Simulation summary

RPBE+D4 run on Cl diffusion along the coincidence interface of Cu(111) with two sheets of 2H-MoS2, matched at 19:12 surface cells, rotated by 6.6°, MoS2 strained by -0.2% and -0.2% (remark: the same calculation in r2SCAN missed its lab check; an idealized interface) finished: substitutional chlorine energy relative to the most stable chlorine state there = 0.00 eV, energy difference between the substitutional Cl–vacancy pair on Cu sites and the most stable state of Cl there = 0.25 eV